Compound	Symmetry	System	Theory	Remark	Result
TiHfO4(100) slab	Pca2_1	on: cation	DFT-r2SCAN	-	cation-site NH3 adsorption energy -1.61 eV
Ti9C4O2	P-3c1	-	DFT-r2SCAN	-	bulk modulus B 210 GPa
ZrSnO3	P21/c	-	DFT-r2SCAN	-	bulk modulus B 40 GPa
spinel ZnFe2O4	Fd-3m	ion: H, by: interstitial, directions: 3	a search for hops corrected in HSE06 (with a learned potential, which alone relaxed some or all structures)	-	HSE06-calculated migration energy E_m for 3D diffusion of H_i 0.43 eV
Al2CO	I-42d	-	DFT-HSE06	-	bulk modulus calculated with the HSE06 hybrid functional 168 GPa; shear modulus calculated with the HSE06 hybrid functional 86 GPa; elastic modulus E at the HSE06 level 221 GPa
Zn2CaN2(0001) slab	P-3m1	-	DFT-r2SCAN	on (0001), with the saddle 0.16 eV below the gas	DFT-r2SCAN reaction barrier for NH3 dissociation starting from the free molecule and clean surface 0.00 eV
MoSb2O8	P-1	-	DFT-r2SCAN	-	heat of formation -1.61 eV/atom
Lu6Pt14Cu7Be	P-1	-	DFT-r2SCAN	-	heat of formation -0.84 eV/atom
V2Ga3Y3O12	Ia-3d	-	DFT-r2SCAN	-	bulk modulus B 173 GPa
MgSbTe3	R3m	-	DFT-r2SCAN	-	total magnetic moment per atom 0.00 μ_B/atom
SnTa2TeO10	P1	-	DFT-r2SCAN	-	bulk modulus B 138 GPa
Li3Ge	Fm-3m	-	DFT-r2SCAN	-	ρ 2.60 g cm⁻³; E_hull (compound itself excluded from the hull) 31 meV/atom; E_coh 2.50 eV/atom; total DOS at the Fermi energy 0.32 per eV per atom